First-principles data

Q: What does r²SCAN+rVV10 give for F₇Mn₂ (P2₁/m, monoclinic)?
A: The average volume per atom is 13 A^3/atom.

Task: estimate the r2SCAN result for Ba₂O₈Ti₃Y (P4/mmm, tetragonal).
Answer: average volume per atom 13 A^3/atom

Q: What does r2SCAN give for CoF₄ (P2₁/c, monoclinic)?
A: The average volume per atom is 12 A^3/atom.

Q: What does r²SCAN+U give for Ca₃Fe₃O₈ (Cm, monoclinic)?
A: The average volume per atom is 12 A^3/atom.

Q: What does PBE give for Ca₃CdPb₂ (Cmmm, orthorhombic)?
A: The average volume per atom is 30 A^3/atom.

Task: estimate the r²SCAN+rVV10 result for F₂LiO₂P (Cmcm, orthorhombic).
Answer: average volume per atom 11 A^3/atom

Task: estimate the PBEsol result for NaTl3 (Pm-3m).
Answer: average volume per atom 27 A^3/atom

Q: What does r2SCAN give for Mn3PbN (Pm-3m)?
A: The average volume per atom is 15 A^3/atom.